First-principles data

We ran r2SCAN+rVV10 on FrCuSb2S4 [No. 15] and found that its enthalpy of formation is -0.59 eV/atom.
When Ca4RhIn [No. 15] is calculated with r2SCAN, the enthalpy of formation is -0.42 eV/atom.
When CdFeCl4 [No. 82] is calculated with r2SCAN+U+rVV10, the enthalpy of formation is -1.18 eV/atom.
When LaPdSn3 [Cmmm] is calculated with r2SCAN, the enthalpy of formation is -0.70 eV/atom.
In experiments on CsBr (Pm-3m), the formation enthalpy is -97.64 kcal/mol, or -2.117 eV/atom (298 K). We ran r2SCAN+rVV10 on CsCl-type CsBr [Pm-3m] and found that its enthalpy of formation is -2.06 eV/atom.
We ran r2SCAN+rVV10 on K2AgPbBr5 [No. 36] and found that its enthalpy of formation is -1.33 eV/atom.
When PtAu14Zn [Amm2] is calculated with r2SCAN, the enthalpy of formation is -0.04 eV/atom.
When RbTl2IrBr6 [No. 59] is calculated with r2SCAN+rVV10, the enthalpy of formation is -0.87 eV/atom.
When TlGd(CO3)2 [C2/c] is calculated with r2SCAN, the enthalpy of formation is -2.06 eV/atom.
In the lab, Ba2SrUO6 (perovskite type) shows a formation enthalpy of -3257.3 kJ/mol (298.15 K, solution calorimetry). When Ba2SrUO6 [No. 225] is calculated with r2SCAN, the enthalpy of formation is -3.27 eV/atom.
When cubic potassium hexabromoiridate(IV) is calculated with r2SCAN+rVV10, the enthalpy of formation is -1.08 eV/atom.
When RbBiSe2 [No. 166] is calculated with r2SCAN+rVV10, the enthalpy of formation is -0.92 eV/atom.